1. ZnIn2SnP4 (I-4): HSE06 with spin-orbit coupling where it matters, at 300 K conduction-band DOS effective mass from HSE06 0.10 m_e
2. Ag2ZnSiTe4 (I-42m): strained cells' stresses (r²SCAN+rVV10) longitudinal modulus M passed to AMSET 71 GPa
3. SrPtSi(210) surface (P213): r²SCAN+rVV10 vacuum work function 3.61 eV
4. BaSi6N8 (Imm2): Boltzmann equation in r²SCAN off-diagonal fraction κ_OD/κ_L at 300 K (BTE, r2SCAN) 1.38 %, mean relative spectral width of the phonon modes at 300 K from Boltzmann transport theory at the r²SCAN level 0.50 %, isotropic average of the lattice thermal conductivity at 300 K at the r2SCAN level 22.2 W m⁻¹ K⁻¹
5. ordered GaAs0.75P0.25 (P-43m): BSE on r²SCAN phosphorus K-edge XANES linear dichroic signal 0.00 Mb, BSE depth of the lowest-energy P K-edge XAS peak below the CBM -1.0 eV
6. NaSb3O4Br2 (Amm2), temperature: 300: Boltzmann equation in the hybrid HSE06 orientationally averaged κ_ph at T = 300 K from the BTE with HSE06 force constants 1.81 W m⁻¹ K⁻¹, phonon thermal conductivity κ_ph in the direction where it is lowest, from the Boltzmann equation with HSE06 at 300 K 0.79 W m⁻¹ K⁻¹, max-to-min anisotropy ratio of the phonon thermal conductivity at 300 K from HSE06 BTE calculations 2.96, mean relative phonon linewidth at 300 K (BTE, HSE06) 6.43 %, coherence (tunnelling) conductivity normalised to total κ_L at 300 K (HSE06 + BTE) 20.06 %
7. LaRhBi2 (P4/nmm): r²SCAN+rVV10 calculated VBM–CBM gap 0.00 eV
8. Mg2OS (Pmmn): DD-r²SCANH calculated VBM–CBM gap 5.42 eV